Fe₄CoSn₂ intermetallic (space group R3̄m) by SCAN+rVV10 -> net magnetization 1.68 Bohr magnetons per atom
lead magnesium sulfide (PbMgS₂) (space group I4̄2d) by PET-MAD-S 1.6 (machine-learned potential) -> ΔHf -1.04 eV per atom
TaIrCo4 (space group F-43m), +1.5% biaxial strain in the (001) plane, other dimensions held by hybrid DFT (HSE06) -> computed band gap 0.00 eV
sodium aluminum zirconium oxide (NaAlZr₂O₆) (space group Pmm2) by DFT (PBEsol) (remark: doubtful) -> hole eff. mass (directional harmonic avg.) 2.560 m_0